C hopping along Ge(for Si⁰)-Si²⁺-O at a Si(001)/SiO2 interface, model A (entry 50: Si-Si 2.35 Å, Si-O-Si 148°) by DFT-HSE06 → reaction energy ΔE for the diffusion step 1.67 eV, diffusion barrier 2.25 eV
phosphorus dopant replacing silicon at site 1 of atomic plane 5 (coordinated by 4 Si) at the interface between silicon and amorphous Ti0.50Si0.50, sample 3 by DFT-r2SCAN → excess volume introduced by the dopant 0.672 Å³, residual ΔE after dopant removal 0.00028 eV, magnitude of the volume change remaining once the dopant is removed 0.17 Å³
sulfur diffusion step along a linkage running from germanium at the Si(I) position through tellurium at the O position to germanium at the Si(IV) position at the interface between Si(111) and SiO2 (model C, across 30, 144° Si–O–Si angle) by PET-MAD (a learned potential) → reaction energy ΔE for the diffusion step 0.490 eV, diffusion barrier 1.33 eV
sample 4 of an amorphous Ti0.33Si0.67 contact to Si with C inserted in a void within the film (site 2, without neighbours) by r2SCAN (VASP, relaxed) → energy of segregation from the bulk -0.144 eV, shift in the Schottky barrier for electrons -0.0533 eV, excess volume introduced by the dopant -9.44 Å³